First-principles data

formula & system & functional & remark & result \\
\hline
gaseous CoOCl & name: chlorooxocobalt & CCSD(T)//ωB97X-D3(BJ) & not checked against measurements; a ground state's spin is unsure; spin-contaminated & adiabatic ionization energy 10.93 eV \\
gaseous TiEtCl & name: chloro(ethyl)titanium & ωB97M-V//ωB97X-D3(BJ) & not checked against measurements & adiabatic ionization energy 6.80 eV; EA_v 0.60 eV \\
gaseous Rh(CO)(NO) & name: carbonyl(nitrosyl)rhodium & r2SCAN-D4//ωB97X-D3(BJ) & not checked against measurements; the double hybrid and the other functionals disagree & adiabatic ionization energy 8.51 eV; adiabatic EA 1.29 eV \\
gaseous La(OMe) & name: methoxolanthanum & ωB97M-V//ωB97X-D3(BJ) & not checked against measurements & adiabatic ionization energy 5.28 eV; EA_v 0.26 eV; adiabatic EA 0.32 eV; VDE of the anion 0.44 eV \\
gaseous SeS2 & name: selenium disulfide & CCSD(T)//ωB97X-D3(BJ) & not checked against measurements & adiabatic IP (cation undergoes rearrangement) 8.69 eV; EA_v 2.46 eV; VDE of the anion 2.66 eV \\
gaseous InMe2(OtBu) & name: (tert-butoxo)dimethylindium & PBE0-D3(BJ)//ωB97X-D3(BJ) & not checked against measurements & adiabatic ionization energy 7.86 eV; adiabatic EA 0.53 eV; VDE of the anion 1.35 eV \\
gaseous NCl2Br & name: bromodichloroamine & r2SCAN-D4//ωB97X-D3(BJ) & not checked against measurements & adiabatic ionization energy 9.23 eV; EA_v 1.57 eV; adiabatic electron affinity (anion optimises to a greatly stretched structure) 2.87 eV; vertical photodetachment energy of the anion (markedly stretched structure) 3.45 eV \\
gaseous CoCl(NH2) & name: amidochlorocobalt & PBE0-D3(BJ)//ωB97X-D3(BJ) & not checked against measurements; a ground state's spin is unsure & adiabatic ionization energy 9.07 eV \\
gaseous Al(NEtMe)3 & name: tris(ethylmethylamido)aluminium & PBE0-D3(BJ)//ωB97X-D3(BJ) & not checked against measurements & adiabatic ionization energy 7.19 eV \\
gaseous CrO2Cl2 & name: dichlorodioxochromium & CCSD(T)//ωB97X-D3(BJ) & not checked against measurements; a large triples correction; spin-contaminated & adiabatic IP (cation undergoes rearrangement) 11.96 eV \\
gaseous GaMe2Br & name: bromodimethylgallium & B2GP-PLYP-D3(BJ)//ωB97X-D3(BJ) & not checked against measurements & adiabatic ionization energy 9.25 eV; adiabatic EA 0.48 eV; VDE of the anion 1.51 eV \\
gaseous AlCl3(PH3) & name: trichloro(phosphine)aluminium & PBE0-D3(BJ)//ωB97X-D3(BJ) & not checked against measurements; DFT may falsely share the charge between the ion's pieces & adiabatic ionization potential (cation consists of loosely bound fragments) 9.83 eV \\